Simulation summary

- tetragonal Sn₄HgSeTe₄ in I4mm, [110]–[001] shear strain: +3%: DFT-r2SCAN avg. NN distance r_NN 2.994 angstrom, minimum distance from Te to its nearest neighbors 3.078 angstrom, maximum distance from Te to its first-shell neighbors 3.478 angstrom
- orthorhombic Sr₂Al₂O₅ in Immm: DFT (LDA) calculated E_gap 2.26 eV
- AgHF2 in P63/mmc, +2.4% biaxial strain in the (0001) plane: HISS calculated lowest direct band-gap energy E_dir 4.661 eV, hole effective mass m_h* harmonically averaged over directions 4.486 m_0, E_strained − E_unstrained 1.738 meV per atom, average in-plane stress (σ_xx + σ_yy)/2 (tensile > 0) 0.816 GPa
- Ru2Ta2C3 in C2/m, on the lattice of Cr2Ta2C3: MACE-MPA-0 (machine-learned potential) polycrystalline shear modulus in the Voigt-Reuss-Hill approximation 145.3 GPa, polycrystalline Young's modulus (Hill) 394.9 GPa, isotropic Poisson ratio (VRH) 0.359, longitudinal wave velocity of the polycrystalline aggregate 7.005 km s⁻¹, v_t (polycrystal) 3.285 km s⁻¹, θ_D from elastic constants 501.6 K
- rhombohedral Mg₄Pt₂PdAg in R3̄m: PET-OMat-S (machine-learned potential) volume per atom 16.5 A^3/atom
- orthorhombic TiTaCo₄Pt₂ in Pmm2: DFT-r2SCAN (remark: doubtful) magnetic moment 0.35 μB per atom
- monoclinic Co₃Sn₄ in C2/m, (010)-layered antiferromagnetic order: DFT-PBEsol volume per atom 17.2 A^3/atom
- Zr4TiZn5 in P4/mmm: DFT-r2SCAN ΔH_f -0.30 eV per atom
- hexagonal YRu in P6₃/mmc: PBEsol+DMFT maximum long-time d-shell magnetic moment in the paramagnetic phase 0.044 μB, largest unscreened (instantaneous) d-shell local moment 1.466 μB, mass enhancement m*/m 1.087
- BaLaFeTaO6 in I-4, -2.4% uniaxial strain along [100]: DFT-HSE06 magnetic moment 0.40 μB per atom
- V5Ge3 in P63/mcm, +2% uniaxial strain along [1-100], other dimensions held: DFT-r2SCAN (remark: doubtful) avg. NN distance r_NN 2.490 angstrom, minimum distance from Ge to its nearest neighbors 2.490 angstrom, maximum distance from Ge to its first-shell neighbors 2.979 angstrom
- TiRu2MoN4 in P-3m1: DFT-PBEsol volume per atom 9.7 A^3/atom